Formula; Theory; Vertical position of Ag above the clean surface's outermost atoms [Å]; Distance of Ag from the ideal lattice position [Å]; Nearest-neighbor Ag–Nb distance [Å]; Nearest-neighbor Ag–Si distance [Å]; net charge on silver (Bader partitioning) [e]; max. host atom displacement [Å]
Ag in place of one Si atom 0.4 Å below the Si-terminated NbSi2(10-12) surface; rev-vdW-DF2; 0.12; 0.52; 2.87; 2.89; -0.28; 0.06